Computed values

Task: estimate the DD-r2SCANH with spin-orbit coupling result for MgPb2TeO6 (R3).
Answer: computed Eg 4.68 eV